First-principles data

Compound  Symmetry  System  Theory  Remark  Surface energy σ [J m-2]  experiment
uranium platinum carbide (U2PtC2)  #139  (110) face, 7.4 Å thick layer  PBEsol  -  1.65  -
Tl2MnCl2Br4(101) slab  #139  11.4 Å thick layer  PBEsol  -  0.06  -
magnesium mercury selenide (Mg3Hg2Se5)  #119  (100) face, 6.4 Å thick layer  HSE06  -  0.37  -
Pd  R-3m  (0001) surface, 13.6 Å film  r2SCAN  -  1.48  Pd (fcc, Fm-3m): mean surface energy 2.1 J/m²
MgY2GeO6(11-20) slab  #148  5.4 Å thick layer  HISS  doubtful: it includes the strain energy of another functional's geometry  1.18  -
Ta5Au  Cmmm  (100) surface, 5.1 Å film  PBEsol  -  2.84  -
titanium tantalum nickel silicide (TiTaNi2Si2)  #38  (010) face, 3.9 Å thick layer  LDA  doubtful: it includes the strain energy of another functional's geometry  2.47  -
Sc2HfIn intermetallic  #123  (110) face, 4.6 Å thick layer  HSE06  doubtful: it includes the strain energy of another functional's geometry  1.20  -
magnesium copper phosphide (MgCuP)  #189  (10-10) face, 16.3 Å thick layer  PBEsol  -  1.18  -
platinum gallium silicide (Pt2GaSi)  #11  (001) face, 6.2 Å thick layer  r2SCAN  -  1.34  -
scandium zirconium nitride (ScZr4N5)  #87  (110) face, 15.2 Å thick layer  r2SCAN+SOC  doubtful: it includes the strain energy of another functional's geometry  2.35  -
PbHfO3 (lead hafnate)  #148  (10-11) face, 13.9 Å thick layer  SOGGA  doubtful: it includes the strain energy of another functional's geometry  0.94  -
Ag3Cu2Al3 intermetallic  #160  (11-20) face, 7.1 Å thick layer  PET-MAD-S 1.6 (machine-learned potential)  -  1.16  -
Ca3Ni2Ga3 intermetallic  #12  (010) face, 6.1 Å thick layer  r2SCAN  -  1.29  -
UIr2Ge2  P4/nmm  (100) surface, 4.1 Å film  r2SCAN  not the ground state; doubtful: it includes the strain energy of another functional's geometry  1.28  -
V3Mo2Ru  P4/mmm  (110) surface, 8.5 Å film  r2SCAN+SOC  doubtful: it includes the strain energy of another functional's geometry  2.92  -
palladium zinc silicide (Pd6ZnSi)  #139  (100) face, 6.1 Å thick layer  PET-OMat-S (machine-learned potential)  -  1.23  -
Cd2OSe(100) slab  #36  5.6 Å thick layer  HSE06  doubtful: it includes the strain energy of another functional's geometry  0.56  -
Sc3Cu  Immm  (010) surface, 7.1 Å film  PBEsol  -  1.22  -
Fe2Pd6Cu intermetallic  #69  (100) face, 7.8 Å thick layer  PBEsol  -  1.95  -
CaZnGa3 intermetallic  #119  (100) face, 8.3 Å thick layer  r2SCAN+D4  -  1.08  -
Ir4Rh5 intermetallic  #139  (110) face, 11.4 Å thick layer  r2SCAN  -  3.05  -
magnesium cadmium selenide (MgCdSe2)  #8  (010) face, 4.3 Å thick layer  PBEsol  -  0.36  -
Ti4Nb4Zn intermetallic  #139  (100) face, 4.7 Å thick layer  PBEsol  -  2.23  -
MoIr intermetallic  #123  (101) face, 8.9 Å thick layer  MACE-MPA-0 (machine-learned potential)  -  2.54  -
Nb4Ru5Ir  P-1  (100) surface, 8.9 Å film  optB86b-vdW  doubtful: it includes the strain energy of another functional's geometry  2.71  -
LaCrS3  Pnma  (010) surface, 7.5 Å film  r2SCAN  -  0.89  -
Ti2TaCo3 intermetallic  #74  (001) face, 5.9 Å thick layer  r2SCAN  -  2.45  -
Hf2Zr3C2N3(110) slab  #139  9.2 Å thick layer  PBEsol  -  1.69  -
Ag5Al intermetallic  #65  (010) face, 18.1 Å thick layer  r2SCAN  -  1.04  -
scandium zinc nitride (Sc2ZnN)  #63  (110) face, 9.3 Å thick layer  GAM  doubtful: it includes the strain energy of another functional's geometry  1.74  -
ScPdCuSn intermetallic  #216  (110) face, 9.1 Å thick layer  BLYP  doubtful: it includes the strain energy of another functional's geometry  0.77  -